First-principles data

1. m-HfO2, Hg substitutional on Hf, charge -1, spin 1/2, about C1 symmetry, nucleus: O with 3 Hf at 2.14 to 2.21 Å and 1 Hg at 2.21 Å, 4.36 Å from the atom with the most spin: DD-PBE0 on HSE06 geometries ¹⁷O hyperfine coupling (Axx + Ayy + Azz)/3 -27.6 MHz, axial component of the ¹⁷O hyperfine tensor, (A∥ − A_iso)/2 -15.6 MHz, quadrupolar coupling constant χ of oxygen-17 -3.14 MHz, Voronoi atomic spin population ρ 0.091 electrons
2. theta-Al2O3, Ga substitutional on Al neighboring a N substitutional on O, charge 0, spin 1/2, on the Al site with 4 O at a mean 1.77 Å and the O site with 3 Al at a mean 1.79 Å, about C1 symmetry, nucleus: O with 3 Al at 1.76 to 1.89 Å, 2.6 Å from the atom with the most spin: r2SCAN on HSE06 geometries (remark: in a test radical the isotropic part was over 25% off the all-electron value) ¹⁷O hyperfine coupling (Axx + Ayy + Azz)/3 -25.2 MHz, axial component of the ¹⁷O hyperfine tensor, (A∥ − A_iso)/2 -11.0 MHz